First-principles data

Crystal; Space group; Case; Method; Formation energy per atom [eV/atom]; lab value
silver tetrafluoroaurate; I4/mcm; -; PBE; -1.12; -
GeMoN2S; P3m1; -; r2SCAN+rVV10; -0.55; -
Ba3InO4Cl; P-43m; -; r2SCANh; -2.41; -
PbBi2S4; R-3m; -; r2SCAN+rVV10; -0.49; -
barium calcium tungsten oxide; I4/m; -; r2SCAN; -3.07; -
KSbSeS; Cc; -; r2SCAN+rVV10; -0.82; -
ZrNb3; P4/mmm; -; r2SCAN; 0.04; -
Sr2CuF6; Cmce; -; r2SCAN; -3.41; -
ScTaNi2Sn2; P-4m2; -; r2SCAN; -0.51; -
AuInSe2; Pccm; -; r2SCAN+rVV10; -0.43; -
ScZn3P3; P63/mmc; -; HSE06; -0.65; -
Tl5BiO4; P1; no spin; r2SCAN; -0.78; -
GdAu; Pmma; -; r2SCAN; -0.85; -
Rb2AgTaS4; I-4; -; HSEsol; -1.08; -
NdPdCd2; Cmcm; -; PBE; -0.56; -
MnV4O5; R-3m; -; r2SCAN+U; -2.09; -
CsLiMoP2; I-4m2; -; HSE06; -0.41; -
CoFeGaO4; Imma; -; r2SCAN+U; -1.75; -
Ca2(CN2)Cl2; C2/m; -; r2SCAN; -1.78; -
CsCu3Se2; C2/m; -; r2SCAN; -0.52; -
LiNiSe2; P-3m1; -; r2SCAN+rVV10; -0.69; -
La3BN4; Cmc21; -; r2SCANh; -1.57; -
CeCI; C2/m; -; r2SCAN+rVV10; -1.03; -
Mg2CrPt3; P4/mmm; -; r2SCAN; -0.72; -
CoAsO4; I-4; -; r2SCAN+U; -1.23; -
TlSc2AsS2; P-3m1; -; rev-vdW-DF2; -1.46; -
Na2HgO2; I4/mmm; -; r2SCAN+rVV10; -1.23; -
γ-magnesium dihydride; -; -; r2SCANh; -0.27; MgH2 (rutile type, P42/mnm): formation enthalpy -74.5 kJ/mol (298 K)
RhTe6; R-3; -; r2SCAN+rVV10; -0.17; -
LiVMoO6; Cm; -; PBE; -2.15; -
Sc2CF2; R-3m; -; r2SCAN+rVV10; -2.70; -
Lu3Ni2TaO9; P21/c; -; r2SCAN+U; -3.05; -